CrCl$_{3}$, atomically thin sheet / PW91 / ΔH$_{f}$ -1.27 eV atom⁻¹
Pb$_{2}$Li$_{7}$ in Cmmm, neutral point defect $\mathrm{Li_{Pb}}$ (next to 13 Li and 1 Pb), supercell of 36 atoms / r2SCAN / mean density of states in a window of roughly ±0.4 eV centred on E$_{F}$ 0.208 states/eV per atom
zinc-blende AlP in F-43m, (110) surface, 15.6 Å film / HSE06@PBE / conduction band minimum below the vacuum level 4.21 eV
Al$_{2}$InN$_{3}$ in Cmc2$_{1}$, point defect $\mathrm{O_{N}}$ (next to 4 Al), x_O = 16.7% / PBE / calculated widest gap in the density of states around E$_{F}$ 0.800 eV / calculated energy of the lowest unoccupied state relative to the highest occupied state 0.000 eV
YGe$_{3}$ in Cmcm, (001)-oriented surface, t$_{film}$ = 9.7 Å / PBEsol / surface energy γ 1.14 J m-2
FeCrB$_{8}$ in P2/m, (110)-oriented surface, t$_{film}$ = 7.4 Å / PBE (remark: doubtful) / mean density of states in a window of roughly ±0.2 eV centred on E$_{F}$ 0.304 states/eV per atom
NiAgCu2 in I-4m2, (100) surface, 3.7 Å film / EAM (force field) / surface energy γ 1.35 J m-2
Al$_{2}$Dy in Fd$\bar{3}$m / LDA / maximum local spin moment 5.446 Bohr magnetons; vs expt.: ordered moment 9.5 μB (C15, for Dy, neutron diffraction)
Ga$_{2}$InP$_{2}$As in P3m1, point defect $\mathrm{Ge_{P}}$ (next to 3 Ga and 1 In), sublattice concentration 1/8 / PBEsol / a-axis lattice constant 4.005 angstrom / unit-cell parameter c 9.895 angstrom / mean dopant-site bond length (CN = 4) 2.474 angstrom / relative variation of the volume per atom 0.899 %
ε-FeSi, (001)-oriented surface, t$_{film}$ = 8.9 Å / PBE (remark: doubtful) / surface energy γ 2.36 J m-2
Ti2SiGe3 in C2, (100) surface, 8.7 Å film / LDA / work function φ 4.37 eV
Al$_{5}$GaN$_{6}$ in R3, neutral point defect $\mathrm{H_{i}}$, supercell of 48 atoms / PBE / total magnetic moment per cell 1 Bohr magnetons / maximum local spin moment 0.263 Bohr magnetons
rhombohedral CsGeCl3 in R3m, (11-20) surface, 11.6 Å film / SevenNet-l3i5+D3(BJ) (machine-learned potential) / surface energy γ 0.16 J m-2
VTiO$_{4}$ in Cmmm, (100)-oriented surface, t$_{film}$ = 13.0 Å / PBE / work function φ 5.70 eV
CoSi$_{2}$, (111)-oriented slab, approx. thickness 12 Å, Cu instead of the outermost Si / PBEsol / mean density of states in a window of roughly ±0.2 eV centred on E$_{F}$ 0.454 states/eV per atom
Ag$_{4}$RbCsI$_{6}$ in Amm2, point defect $\mathrm{Te_{I}}$ (site 4 of 4), x_Te = 8.33% / PBEsol / a-axis lattice constant 5.844 angstrom / unit-cell edge length b 10.92 angstrom / unit-cell parameter c 14.13 angstrom / mean dopant-site bond length (CN = 2) 2.658 angstrom / relative variation of the volume per atom -0.810 %